Computed values

ordered GeSe0.2Te0.8 (space group I4/mmm, No. 139)
functional: DFT-HSE06
calculated minimum vertical band gap: 0.426 eV